Calculated properties

When orthorhombic CuPt₃ (space group Pmmm, orthorhombic) (under 5 GPa pressure) is calculated with GGA-PBE, the lattice parameter along the a axis is 2.748 Å, the b-axis lattice constant is 3.879 Å, the c-axis length is 5.453 Å, the theoretical density is 18.54 g/cm^3, the avg. NN distance rNN is 2.691 Å and the minimum distance from Cu to its nearest neighbors is 2.723 Å.
When hexagonal Ho₂Ni₆P₇V₆ (space group P-6, hexagonal) is calculated with GGA-PBE, the lattice parameter along the a axis is 9.343 Å and the c-axis length is 3.659 Å.